Computed values

the deposition reaction MoO2Cl2 + 5 Si2Cl6 + 2 H2 → MoSi2 + 8 SiCl4 + 2 H2O (solid MoSi2, all other species gaseous) was studied in optB88-vdW//rev-vdW-DF2 (remark: this method missed its lab check, putting depositions too far uphill), where its electronic energy of reaction equals -2.03 eV, its ΔG at 200 °C with each gas at 1 bar equals -2.71 eV, its ΔG at 300 °C with each gas at 1 bar equals -2.88 eV and its ΔG at 400 °C with each gas at 1 bar equals -3.04 eV. Within RPBE//rev-vdW-DF2, the reaction 1/2 [Cu(Me-amd)]2(g) + Al(CH3)3(g) → Cu(s) + Al(Me-amd)(CH3)2(g) + CH3(g) (Me-amd: N,N'-dimethylacetamidinate) (remark: this method missed its lab check, putting depositions too far uphill) is found to have an electronic energy of reaction of -0.11 eV, a ΔG at 200 °C with each gas at 1 bar of -0.56 eV, a ΔG at 300 °C with each gas at 1 bar of -0.63 eV and a ΔG at 400 °C with each gas at 1 bar of -0.71 eV. the reaction 5 MoH2Cp2(g) + 3 SiH3N(CH3)2(g) → Mo5Si3(s) + 10 CpH(g) + 3 CH3NCH2(g) + 6 H2(g) was studied in optB88-vdW//rev-vdW-DF2 (remark: this method missed its lab check, putting depositions too far uphill), where its electronic energy of reaction equals 2.25 eV, its ΔG at 200 °C with each gas at 1 bar equals -5.82 eV, its ΔG at 300 °C with each gas at 1 bar equals -7.43 eV and its ΔG at 400 °C with each gas at 1 bar equals -9.02 eV. Within optB88-vdW//rev-vdW-DF2, the reaction Ru(Me-amd)2(CO)2(g) + 4 H2O(g) → Ru(s) + 4 HCN(g) + 6 CO(g) + 11 H2(g) (Me-amd: N,N'-dimethylacetamidinate) (remark: this method missed its lab check, putting depositions too far uphill) is found to have an electronic energy of reaction of 15.50 eV, a ΔG at 200 °C with each gas at 1 bar of 2.36 eV, a ΔG at 300 °C with each gas at 1 bar of 0.20 eV and a ΔG at 400 °C with each gas at 1 bar of -1.97 eV.